compound & space group & system & functional & remark & result \\
\hline
Mg$_6$CdZnO$_8$ & No. 123 & 600 K & r²SCAN & - & ω at 50% κ$_{ph}$ accumulation (100 nm grains) 109 cm⁻¹; ω at 90% κ$_{ph}$ accumulation (100 nm grains) 367 cm⁻¹ \\
ErCuPb & No. 186 & - & r²SCAN + SOC & The undoped crystal's own electrons and holes change the coefficient by 10 μV/K or more up to 10²⁰ per cm³ at 300 K, up to 10²¹ at 600 K and up to 10²¹ at 900 K, and the second set's often at heavier doping and lower temperature too. Those values, of which some even have their sign reversed, hang on the overlap, and on giving electrons and holes the same relaxation time. r2SCAN can close a real gap. In the DFT code and without spin-orbit coupling, HSE06 gives these bands no gap & Seebeck coefficient S$_a$ of the undoped material at room temperature -14 uV/K; Seebeck coefficient S$_a$ of the undoped material at 600 K -26 uV/K; Seebeck coefficient S$_a$ of the undoped material at 900 K -34 uV/K; undoped c-axis Seebeck coefficient at room temperature -16 uV/K; undoped c-axis Seebeck coefficient at 600 K -28 uV/K; undoped c-axis Seebeck coefficient at 900 K -33 uV/K \\